AsBr4K in Pnna, #52 | r2SCAN+rVV10 with independent particles and HSE06's gap | absorption coefficient at 589 nm: 0.00 per μm
Ca5AsCl7 in R-3m | r2SCAN with independent particles and HSE06's gap | absorption coefficient at 589 nm: 0.00 per μm
F2NbO in C2, #5, gap: HSE06, wavelength: 589, thickness: 500 | r2SCAN with independent particles and HSE06's gap | absorption coefficient at 589 nm: 0.65 per μm | limiting solar efficiency of a film 500 nm thick: 18.0 % | electronic permittivity by independent particles: 4.48
NaCuHfSe3 in Cmcm, gap: HSE06, wavelength: 589, thickness: 500 | r2SCAN with independent particles and HSE06's gap | absorption coefficient at 589 nm: 4.18 per μm | limiting solar efficiency of a film 500 nm thick: 29.8 % | electronic permittivity by independent particles: 8.46
ThHfO4 in C2/c | an independent-particle absorption spectrum (r2SCAN, shifted to HSE06's gap) | absorption coefficient at 589 nm: 0.00 per μm | birefringence at 589 nm: 0.041 | theoretical height of the onset of absorption above the band gap: 0.13 eV
calcite-type AlBO3 in R-3c, #167 | an independent-particle absorption spectrum (r2SCAN, shifted to HSE06's gap) | absorption coefficient at 589 nm: 0.00 per μm | birefringence at 589 nm: 0.069 | theoretical height of the onset of absorption above the band gap: 0.59 eV
Ge2Na2Se5 in Cmcm, #63 | r2SCAN+rVV10 with independent particles and HSE06's gap | absorption coefficient at 589 nm: 0.00 per μm
Cs2S5Sn2 in C2/c, #15 | r2SCAN+rVV10 with independent particles and HSE06's gap | absorption coefficient at 589 nm: 0.00 per μm
AuC4N4Tl in C2/m, #12, gap: HSE06, wavelength: 589, thickness: 500 | an independent-particle absorption spectrum (r2SCAN, shifted to HSE06's gap) (remark: on HSE06's gap) | absorption coefficient at 589 nm: 0.00 per μm | limiting solar efficiency of a film 500 nm thick: 0.0 % | refractive index at 589 nm: 1.79 | birefringence at 589 nm: 0.316 | Abbe number: 30.1
RbCu2TaS4 in Pbcm | r2SCAN with independent particles and HSE06's gap | absorption coefficient at 589 nm: 0.00 per μm